Computed values

Compound, Symmetry, Method, D_calc [g/cc], Energy above the convex hull of competing phases [meV/atom], Cohesion energy [eV per atom], Electronic DOS g(E_F) [per eV per atom]
trigonal Zr2Ta2GaB6, "P3m1, No. 156", r²SCAN, 9.11, 67, 6.95, 0.20
cubic MnFe3Co2Rh2, "Pn-3m, No. 224", r²SCAN, 8.94, 46, 4.94, 0.26